First-principles data

## CuPt2IrAl4 [Cmmm]
LDA results
remark: doubtful: it includes the strain energy of another functional's geometry
E$_{f}$: -0.76 eV atom⁻¹

## MgMnCu2N [P4/mmm]
LDA results
remark: not the ground state; doubtful: it includes the strain energy of another functional's geometry
E$_{f}$: 0.03 eV atom⁻¹

## orthorhombic Rh$_{2}$Cu$_{7}$ [Fmmm]
AM05 results
remark: doubtful: it includes the strain energy of another functional's geometry
E$_{f}$: 0.05 eV atom⁻¹

## cubic FrKGaAgCl$_{6}$ [F-43m]
TM results
E$_{f}$: -1.45 eV atom⁻¹